Compound  Symmetry  Case  Theory  Remark  Energy difference ΔE with respect to the I4/mmm phase [meV atom⁻¹]
orthorhombic tantalum(V) oxide  Cmmm  -  DFT-r2SCAN  -  -162.9
high quartz (silicon(IV) oxide)  -  -  optB88-vdW  doubtful: it includes the strain energy of another functional's geometry  -35.47
orthorhombic niobia  Pbam  -  DFT (LDA)  doubtful: it includes the strain energy of another functional's geometry  -60.17
bcc copper  -  -  MACE-MPA-0 (machine-learned potential)  -  0.75
tetragonal sodium silver oxide NaAgO  I4/mmm  initialized in the I-4m2 phase  revPBE+D3(BJ)  -  0.00
orthorhombic barium disulfide  Cmce  -  r2SCAN+D3(BJ)  -  -6.08
orthorhombic vanadium(V) sulfide  Pmmn  -  DFT-PBE  -  -176.4
cubic elemental tin  Fm-3m  -  DFT (LDA)  doubtful  22.28